Calculated properties

- a-SiO2 slab with 4.1 surface OH per nm², reaction [C4H7O2]* + MoO2Cl2 → Cl* + [C4H7O2]MoO2Cl at a full inhibitor layer of butanoic acid (bound by nPrCOOH + OH* → C4H7O2* + H2O; 3.4 per nm²), less one molecule per cell,, supercell area 1.45 nm², p_gas = 10 Pa: transition-state theory on HSE06-D3(BJ)//r2SCAN+rVV10 (remark: not checked against measurements; from a constrained structure, not a true saddle; one patch of a glass that a learned potential made; the slab has a lower form; with estimated vibrations) base-10 logarithm of the unimolecular rate constant from the adsorbed state in s⁻¹ at 400 °C 1.5